Formula, Symmetry, Case, Functional, Remark, Result
"In-Ga-Zn oxide (amorphous, 2:3:1 metal atomic ratio)", -, "O atom (bonded to 2 In, 1 Ga and 1 Zn; 3.73 Å from the defect) at interstitial H (charge +1; as a hydroxyl; nearest metals Ga at 2.3 Å, In at 2.6 Å, In at 2.7 Å, In at 2.9 Å and In at 2.9 Å)", DFT-r2SCAN, "not checked against measurements; a learned potential made the glass; without the cell's charged background, about 0.2 eV higher per unit of positive charge; with the core hole its sign may differ", "initial-state oxygen 1s core-electron binding energy minus its mean value in the film without defects -0.08 eV; O 1s binding energy shift without final-state effects, relative to the same atom in the absence of the defect 0.09 eV"
polar Pca2₁ phase of HfO₂ with 3.12 cat.% Si and 3.12 cat.% Ti, -, "stress-free, single Hf₃₀SiTiO₆₄ special quasirandom structure, collective polarization reversal through the Pbcm intermediate with oxygen crossing the cation planes", DFT-PBEsol, not checked against measurements, "energy barrier for polarization reversal 168.4 meV per formula unit; energy of the switched state referenced to the as-built state, dopants staying on the same sites -0.3 meV per formula unit; ferroelectric polarization Ps along c, half of the total reversal 2P_s 73.8 μC/cm²"
non-crystalline In-Zn oxide of metal composition In:Zn = 1:3, -, "Zn atom (bonded to 4 O; 2.91 Å from the defect) at an O vacancy holding two H (charge +2; as one H on metal and a hydroxyl; the missing O was bonded to 3 In and 1 Zn; nearest metals Zn at 1.7 Å, In at 2.0 Å, In at 2.6 Å, In at 3.0 Å and In at 3.6 Å)", DFT-r2SCAN, such values missed their lab check; a learned potential made the glass, ⁶⁷Zn quadrupolar coupling constant C_Q -12.3 MHz; η (EFG) 0.74
O interstitial in amorphous InGaZnO₄, -, "at a site where it rests at charge 0 as a peroxide ion, with O bonded to Ga at 1.86 Å, and O bonded to Zn at 2.01 Å, In at 2.15 Å", DD-PBE0, "a learned potential made the glass; not checked against measurements, and a related check on crystals missed; a single hole may be bound too weakly; one site in one model; includes a lasting rearrangement of the glass; a lower form of another sort isn't counted", effective U of the defect -1.25 eV
palladium monosilicide, No. 62, "isolated [010] nanowire with a diameter of 1.36 nm, made, Pd₁₇Si₁₇ per period, 34 atoms in total", PBEsol + non-self-consistent spin-orbit coupling on rescaled r2SCAN geometries, -, DOS at EF 0.448 states/(eV atom)
a-SiO₂ with OH (reconstructed), -, "one impact of a neutral 25 eV Ar atom, incidence along the surface normal, lateral distance 1.06 Å to the O atom 2.2 Å below the top and 1.50 Å to the Si atom 2.4 Å below the top, slab temperature 0 K, at peak projectile force", r2SCAN+rVV10 on r2SCAN geometries, "not checked against measurements; one trajectory, not a mean; a learned potential made the glass", "E_pot − E_pot(slab at rest, projectile at ∞) 7.48 eV"
Ge–Ge bond scission in GeH(GeH₃)(OH)-GeH₃ (Ge cluster model) by aqueous OH⁻ in the presence of N(CH₃)₄⁺, -, "extra explicit H2O: 3, etchant: 1 mol/L, preassociated, mechanism: associative", r2SCAN-D4/SMD//B3LYP-D4, this method missed its lab check; the change with temperature is unreliable; ωB97M-V's barriers for Ge and SiGe are far above those from measured etch rates, log10(k_Eyring/s⁻¹) per bond at 80 °C with 1 mol/L pre-associated etchant 1.4
the Σ11 (332)[1-10] symmetric tilt grain boundary in bcc Mo, -, "pulled along its normal at 0 K with the lateral lattice held, 38-site bicrystal 4.5 Å across at its narrowest with boundaries 13 Å apart, 450 eV cutoff, strain counted from the clean bicrystal's length, tension positive", DFT-r2SCAN, -, normal traction at 14.25% strain 27.2 GPa
a single Mn adatom at an A step (with a square microfacet) of Hf(0001), -, -, transition-state theory on PBEsol, the same calculation in r2SCAN+rVV10 missed its lab check on barriers; a lower route may have been missed; functionals disagree on its spin, ledge-diffusion hop rate per path along the step bottom at 25 °C 91 s⁻¹; ledge-diffusion hop rate per path along the step bottom at 100 °C 15000 s⁻¹; ledge-diffusion hop rate per path along the step bottom at 250 °C 5.3e+06 s⁻¹; ledge-diffusion hop rate per path along the step bottom at 400 °C 1.4e+08 s⁻¹
2H-aluminum nitride, -, "complex formed by a substitutional magnesium impurity at the aluminum site and a substitutional boron impurity at the aluminum site (MgAl–BAl), Cs-symmetric defect, net charge 0", RPBE at r2SCAN's lattice, -, minimum B-N bond distance at the defect site 1.475 angstrom
"SiH₃CH₃(ads) → SiH₂CH₃(ads) + H(ads) on Si-terminated TaSi₂(101̄2), N(CH₃)₂-precovered at 3.9 nm⁻²", -, surface cell area 1.53 nm², optB88-vdW//rev-vdW-DF2, "the same calculation in rev-vdW-DF2 missed its lab check on clean surfaces' barriers; the surface itself rearranges; the layer rearranges into a higher form than its reference, and a lower one may exist; getting through the layer probably has a higher barrier", "reverse Ea relative to isolated adsorbed products 0.94 eV; transition-state level on the energy profile, with the gas-phase reactant as zero -0.14 eV; ΔETS relative to the clean surface (gas-phase reference for both) 0.45 eV"
reaction Ru(cymene)(tmm)* → Ru(tmm)* + cymene* on Ru(0001) precovered with 5.0 H per nm², -, "1.59 nm² cell, cymene: p-cymene, tmm: trimethylenemethane", rev-vdW-DF2, this method missed its lab check on clean surfaces' barriers; the search may have missed a lower arrangement of the layer; the saddle is mainly another motion than the bond's breaking, activation energy from the adsorbed reactant 0.90 eV
near-interface Si dangling bond with three Si back-bonds at HfO₂/Si(001), -, "0.7 Å into the Si from interface 2, the lower (001) face of Si against HfO2, total charge 0, reaction: Si• + HCl → Si-Cl + H", DFT-HSE06, one path at one site in one model; the bonds that change differ from those named; an end point may not be fully relaxed; not checked against measurements, reaction energy from isolated reactants to isolated products 0.42 eV
rhombohedral LAO, No. 167, "substitutional manganese impurity at the aluminum site (MnAl), spin-polarized, total moment 3 μB at charge state +1 and 4 μB at charge state 0", HISS, this method missed its lab check, trap level Et − Ev (+/0) 2.73 eV; trap depth Ec − Et (+/0) 3.43 eV
non-crystalline In-Zn oxide of metal composition In:Zn = 1:2, -, "O atom (bonded to 2 In and 2 Zn; 3.02 Å from the defect) at an O vacancy (charge 0; the missing O was bonded to 2 In and 2 Zn; nearest metals In at 1.7 Å, Zn at 2.1 Å, Zn at 2.4 Å, In at 2.6 Å and Zn at 3.2 Å)", DFT-r2SCAN, "such values missed their lab check; a learned potential made the glass; it may ionize in a larger cell; the sign means little, as η is near 1", ¹⁷O quadrupole coupling C_Q (eQV_zz/h) -2.40 MHz; η (EFG) 0.98
monoclinic hafnia, -, "complex formed by a substitutional tungsten impurity at the hafnium site and a substitutional carbon impurity at the oxygen site (WHf–CO), charge -1, spin 1/2, on the O site with 4 Hf at a mean 2.20 Å, about C1 symmetry, nucleus: O with 3 Hf at 2.06 to 2.10 Å and 1 W at 2.71 Å, 2.71 Å from the atom with the most spin", DFT-HSE06, -, "isotropic ¹⁷O HFCC -19.6 MHz; axial component of the ¹⁷O hyperfine tensor, (A∥ − A_iso)/2 -3.80 MHz; CQ(¹⁷O) 1.64 MHz; quadrupole asymmetry parameter 0.42; site spin magnetisation (Voronoi-cell integration) 0.030 electrons; s-projected spin magnetization within the atom's PAW sphere 0.002 electrons"